Calculated properties

amorphous ZrO2 film with TiN(001) top and bottom electrodes, Zr atom (bonded to 7 O at 2.06 to 2.43 Å and 1 N at 2.82 Å; 2.9 Å into the amorphous ZrO2 from the electrode's outer plane) in a stack by LAK ΔSCF on r2SCAN geometries (remark: atoms' shifts narrowly missed their lab check; one small model of the interface; the stack has a lower, rebuilt form; a final state screened by an electron from the metal, up to 1 eV under the poorly screened one; the oxide's binding energies are probably too high) => Zr 3d binding-energy shift from gaseous ZrF4 (Fermi-level reference for the solid, vacuum-level reference for the gas) -8.31 eV
TiN(111)/orthorhombic Hf0.5Zr0.5O2/TiN(111) stack, Zr atom (bonded to 5 O at 2.08 to 2.72 Å and 3 Ti at 2.96 to 3.48 Å; 2.7 Å into the orthorhombic Hf0.5Zr0.5O2 from the electrode's outer plane that the polarization points towards) in a stack by PBEsol ΔSCF on r2SCAN geometries (remark: atoms' shifts narrowly missed their lab check; one small model of the interface; the stack's own moments are left out; a final state screened by an electron from the metal, up to 1 eV under the poorly screened one; the oxide's binding energies are probably too high) => Zr 3d binding-energy shift from gaseous ZrF4 (Fermi-level reference for the solid, vacuum-level reference for the gas) -9.95 eV